With MACE-MPA-0 (machine-learned potential), we obtain for orthorhombic BaCaIr2Ge6 (#38) an E_form of -0.49 eV/atom.
With DFT (r2SCAN), we obtain for orthorhombic SrZnOTe (#36) an E_form of -1.79 eV/atom.
With DFT (r2SCAN), we obtain for CdMn2TiO6 (R3) an E_form of -2.30 eV/atom.
Calculations on orthorhombic NbNiIrPt (#47) with MS-B86bl yield an E_form of -0.53 eV/atom.
Calculations on rhombohedral Cs2RbWO3F3 (#146) with DFT (PBEsol) yield an E_form of -2.59 eV/atom.
Calculations on rhombohedral Pb2HfSnO6 (#146) with DFT (PBEsol) yield an E_form of -1.99 eV/atom.
Calculations on Bi4O4TeS (Cmmm) with r2SCAN+rVV10 yield an E_form of -1.05 eV/atom.
With PET-MAD-S 1.6 (machine-learned potential), we obtain for monoclinic Sr5CaGa4As8 (#5) an E_form of -1.07 eV/atom.
Calculations on tetragonal Y2CuGa (#123) with MS2 yield an E_form of -0.44 eV/atom.
With DFT (LDA), we obtain for Ta2NbIr (Ama2) an E_form of -0.47 eV/atom.
With DFT (r2SCAN), we obtain for orthorhombic ordered Be2Zr0.5Ti0.5 (#71) an E_form of -0.16 eV/atom.
With RPA@r2SCAN, we obtain for NiAs-type ScTe an E_form of -1.28 eV/atom.
Calculations on orthorhombic IrAsTe (#31) with r2SCAN-L yield an E_form of -0.43 eV/atom.
With WC, we obtain for orthorhombic Ba2NiSi3 (#25) an E_form of -0.52 eV/atom.
With SG4, we obtain for trigonal Sn2Ge7Si3 (#156) an E_form of 0.08 eV/atom.
With DFT (PBEsol), we obtain for AgPbSeI (R3m) an E_form of -0.41 eV/atom.
With DFT (LDA), we obtain for cubic Mo6AlSn (#200) an E_form of -0.12 eV/atom.
With DFT (LDA), we obtain for tetragonal CoCuAl (#107) (remark: doubtful: it includes the strain energy of another functional's geometry) an E_form of -0.25 eV/atom.
With DFT (r2SCAN), we obtain for orthorhombic Ni5Si (#65) an E_form of -0.26 eV/atom.
Calculations on tetragonal Ti3Rh2Ag (#123) with MACE-MPA-0 (machine-learned potential) yield an E_form of -0.48 eV/atom.
With LAK, we obtain for tetragonal ordered Al0.25In0.75Te (#97) (remark: doubtful: it includes the strain energy of another functional's geometry) an E_form of -0.17 eV/atom.
With hybrid DFT (HSE06), we obtain for CuIn2 (Fm-3m) an E_form of -0.06 eV/atom.
Calculations on tetragonal CdIn2SnAs4 (#121) with DFT (LDA) yield an E_form of -0.15 eV/atom.
With BLYP, we obtain for tetragonal SrAg2SnSi (#107) an E_form of -0.26 eV/atom.